DFT results

Crystal & Space group & System & Theory & Remark & Result & measured \\
\hline
Ti₂NbN₃ & #71 & - & DFT (LDA) & - & N(E) within ~0.4 eV of EF 0.432 states/eV per atom & - \\
Cr3GeO8 & Pmmm & on the lattice of Cr3SiO8 & MS2 & - & N(E) within ~0.4 eV of EF 0.219 states/eV per atom; spin polarization near EF 99.93 %; max. atomic spin moment ms 2.182 μB & - \\
Sn₂Si₅ & #160 & at the lattice parameters of Ge₂Si₅ & r2SCAN+rVV10 & - & N(E) within ~0.4 eV of EF 0.146 states/eV per atom & - \\
BaFeO₃ & #221 & spin polarisation off & BLYP & doubtful & N(E) within ~0.4 eV of EF 1.297 states/eV per atom & - \\
Ti₂VC₂Si & #186 & - & DFT-PBE & - & N(E) within ~0.4 eV of EF 0.417 states/eV per atom & - \\
ZrWGe₄ & #3 & ε_biax = +0.5% in the (001) plane & optB88-vdW & - & N(E) within ~0.4 eV of EF 0.359 states/eV per atom & - \\
VRuNb₂O₈ & #71 & (001) in-plane biaxial strain of +2%, no out-of-plane cell relaxation & DFT-PBEsol & doubtful & N(E) within ~0.4 eV of EF 0.528 states/eV per atom; spin polarization near EF 61.40 %; max. atomic spin moment ms 1.237 μB; strain-induced change in total energy 15.84 meV per atom; ⟨σ∥⟩ (tension positive) 11.61 GPa & - \\
In₃PSb₂ & #63 & - & DFT (LDA) & doubtful: the cells may differ in a second way, such as a distortion that only some of them made, so their differences needn't come from the stated change & N(E) within ~0.4 eV of EF 0.459 states/eV per atom & - \\
WMo₂ReS₈ & #25 & - & r2SCAN+rVV10 & - & N(E) within ~0.4 eV of EF 0.227 states/eV per atom & - \\
NaLiMg₂Pd₂H₆ & #164 & - & DFT-r2SCAN & - & N(E) within ~0.4 eV of EF 0.098 states/eV per atom & - \\
CoNi & #166 & - & r2SCAN+rVV10 & - & N(E) within ~0.4 eV of EF 0.974 states/eV per atom; spin polarization near EF -75.59 %; max. atomic spin moment ms 1.884 μB & CoNi (Fm-3m): ordered moment = 1.8 μB (for Co, neutron diffraction) \\
TiTaCo₂Al₈ & #44 & - & DFT-PBEsol & - & N(E) within ~0.4 eV of EF 0.659 states/eV per atom; spin polarization near EF 0.72 %; max. atomic spin moment ms 0.235 μB & - \\